PBE0 run on ZrO(OH)2 (P21/c) finished: ΔHf = -2.28 eV/atom; vs observed: ZrO(OH)2 (phase not stated): formation enthalpy = -337 kcal/mol (298 K)
r²SCAN run on Rb2HfGeO5 (Cmcm) finished: total magnetic moment per atom = 0.00 Bohr magnetons per atom
r²SCAN run on wurtzite-stannite Cu2CdGeS4 (Pmn21) finished: ΔHf = -0.52 eV/atom
r²SCAN run on ThCoGe2 (Immm) finished: cell volume per atom = 18.5 Å³ per atom